## Ti2N (space group P42/mnm), interstitial Cl, Cl takes a site of N and pushes that atom out, under 1 bar of Cl2, if no compound forms
DFT (r2SCAN) results
remark: not checked against measurements; the lowest interstitial has a host atom off its site, which may take a high barrier to reach; in the undisturbed crystal it would dissolve less, bind to vacancies more strongly and perhaps move faster
common logarithm of the equilibrium Cl-to-host atom ratio in solid solution at 100 °C: -26.3
common logarithm of the equilibrium Cl-to-host atom ratio in solid solution at 400 °C: -16.6
common logarithm of the equilibrium Cl-to-host atom ratio in solid solution at 800 °C: -12.1

## Nb4N3 (space group I4/mmm), chlorine at an interstitial site, under 1 bar each of HCl and H2, if no compound forms
r2SCAN+rVV10 on rescaled r2SCAN geometries results
remark: not checked against measurements
common logarithm of the equilibrium Cl-to-host atom ratio in solid solution at 100 °C: -50.8
common logarithm of the equilibrium Cl-to-host atom ratio in solid solution at 400 °C: -30.8
common logarithm of the equilibrium Cl-to-host atom ratio in solid solution at 800 °C: -21.5

## Ta2C (space group P-3m1), chlorine at an interstitial site, Cl takes a site of C and pushes that atom out, under 1 bar of Cl2, if no compound forms
PBEsol on rescaled r2SCAN geometries results
remark: not checked against measurements; the lowest interstitial has a host atom off its site, which may take a high barrier to reach; in the undisturbed crystal it would dissolve less, bind to vacancies more strongly and perhaps move faster
common logarithm of the equilibrium Cl-to-host atom ratio in solid solution at 100 °C: -54.5
common logarithm of the equilibrium Cl-to-host atom ratio in solid solution at 400 °C: -32.2
common logarithm of the equilibrium Cl-to-host atom ratio in solid solution at 800 °C: -21.8

## Ti2CN (space group I4_1/amd), chlorine at an interstitial site, Cl takes a site of C and pushes that atom out, under 1 bar of Cl2, if no compound forms
r2SCAN+rVV10 on rescaled r2SCAN geometries results
remark: not checked against measurements; the lowest interstitial has a host atom off its site, which may take a high barrier to reach; in the undisturbed crystal it would dissolve less, bind to vacancies much more strongly and perhaps move faster; the small cell strains the interstitial, raising its energy
common logarithm of the equilibrium Cl-to-host atom ratio in solid solution at 100 °C: -93.4
common logarithm of the equilibrium Cl-to-host atom ratio in solid solution at 400 °C: -53.8
common logarithm of the equilibrium Cl-to-host atom ratio in solid solution at 800 °C: -35.3